r2SCAN+rVV10 predicts that the Fm3̄m Ca(111)/Fd3̄m YNi₂(111) interface has a smallest cross-interface atomic separation of 2.81 Å.
r2SCAN+rVV10 with HSE06 band edges gives the P6₃mc CdS(101̄0)/P3̄m1 La₂O₂S(0001) heterojunction a ΔEv (film relative to the substrate) of 0.464 eV and a ΔEc (film relative to the substrate) of -1.43 eV.
DFT (PBEsol) gives the (100) surface of CoNi (Pmma) an E_surf of 2.43 J/m².
r2SCAN+rVV10 gives the C2/m Nb₆C₅(111̄)/F4̄3m InP(110) interface (remark: this method failed a lab check: work of separation) an ideal work of separation of 2.23 J/m².